DFT results

Task: estimate the isotropic Eliashberg theory in r2SCAN result for Be1 Ge1 Lu1 (space group P$\bar{6}$m2, hexagonal).
Answer: superconducting temperature by isotropic Eliashberg theory in r2SCAN 0.1 K

Q: What does isotropic Eliashberg theory in r2SCAN give for Cs2 Te6 Th3 (space group C2/m, monoclinic)?
A: The superconducting temperature by isotropic Eliashberg theory in r2SCAN is 3.0 K.

Q: What does isotropic Eliashberg theory in r2SCAN give for C1 In2 Tb6 (space group Fm$\bar{3}$m, cubic)?
A: The superconducting temperature by isotropic Eliashberg theory in r2SCAN is 1.8 K.

Q: What does isotropic Eliashberg theory in r2SCAN give for Hf1 Sb1 (space group Cmcm, orthorhombic)?
A: The superconducting temperature by isotropic Eliashberg theory in r2SCAN is 0.3 K.